r2SCAN+rVV10 run on InEu₂Ge (Pbcm) finished: E_f = -0.7 eV per atom
r2SCAN run on Nb₄Ti₃BaO₁₇ (Cmcm), Ag interstitial defect (remark: may include the filling of a band) finished: Ag–host binding energy for a single guest atom = -1.95 eV
r2SCAN+rVV10 run on PtBa₄ (P2/m) (remark: the magnetic order is undecided) finished: largest site-resolved magnetic moment = 0.02 μ_B, saturation magnetization = 0.02 T, abs((N_↑ − N_↓)/(N_↑ + N_↓)) at E_F = 11 %
r2SCAN run on Zn₂Ca₂P₃ (C2/m) finished: computed bandgap = 0.6 eV
r2SCAN+rVV10 run on Bi₄Cs₂Se₇ (P2₁/m) finished: shear modulus = 17 GPa, Young's modulus (Y) = 44 GPa
r2SCAN run on IrTiO₄ (Cmmm) finished: volume = 11 Å³/atom
an independent-particle absorption spectrum (r2SCAN, shifted to HSE06's gap) run on tetragonal ZrOS (P4/nmm), gap: HSE06, wavelength: 589, thickness: 500 finished: computed absorption onset relative to the band gap = 0.81 eV, n at 589 nm = 3.20, Δn at 589 nm = 0.111
r2SCAN+rVV10 run on Cu2Ni3Se8 (C2/m) finished: volume = 18 Å³/atom
r2SCAN run on Ca6TiO8 (Fm-3m), neutral O vacancy, O-rich finished: defect formation energy = 6.8 eV
r2SCAN run on Al₁₅Ga₃₂InO₇₂ (P3) finished: crystal density = 5.78 g/cm3, energy above the lowest-energy combination of other phases = 27 meV atom⁻¹, cohesive energy of the solid = 5.37 eV per atom
HSE06+D3 run on HgYNaS₃ (Cmcm) finished: volume = 22 Å³/atom
HSE06 run on LaSbS₃ (P2₁2₁2₁) finished: computed smallest valence-to-conduction band separation at the same k-point = 2.53 eV, computed band gap including spin-orbit coupling = 2.01 eV
r2SCAN run on Heusler AlNbCo₂, (331) surface plane finished: specific surface energy = 2.9 J m-2
r2SCAN run on double perovskite UZnSr₂O₆ finished: elongation of the Wulff shape = 1.096, particle flatness (Wulff model) = 1, area fraction of the dominant facet family in the Wulff shape = 25 %, area-weighted mean surface energy from the Wulff construction = 0.90 J m-2, formation energy at a particle size of 5 nm = -2.913 eV per atom, degree of sphericity of the equilibrium crystal habit = 0.93
HSE06, as a correction to r2SCAN+rVV10 run on NbAcO₄ (I4₁/a), (001) surface plane finished: ionization energy I from DFT-HSE06 = 7.82 eV, E_vac − E_CBM (HSE06, most stable face) = 1.79 eV
r2SCAN+rVV10 run on Zn₃Rb₂F₈ (C2/m) finished: volume = 16 Å³/atom
HSE06 run on WAl₂O₆ (P3̄1m) finished: E_f = -2.6 eV per atom
r2SCAN run on In₂Ag₃ (P3̄m1), (011̄1) surface plane finished: work function Φ = 4.2 eV
r2SCAN run on ErCu4Be (R3m), (02-21) surface finished: specific surface energy = 1.7 J m-2
r2SCAN+rVV10 run on Rb3TlAu6Se5 (P-62c) finished: E_f = -0.5 eV per atom
r2SCAN run on TiSi₂₆C₂₇ (F4̄3m), (110) surface plane (remark: may be polar) finished: specific surface energy = 3.0 J m-2
r2SCAN run on CrB-type zirconium monosilicide, (111) surface plane finished: H₂ adsorption energy ΔE_ads in the molecular state from r2SCAN = -0.35 eV
r2SCAN+rVV10 run on InEu₃ (P6₃/mmc) finished: E_f = -0.4 eV per atom
r2SCAN run on Ti₂₄CaBa₁₅O₆₄ (Cm) finished: volume = 14 Å³/atom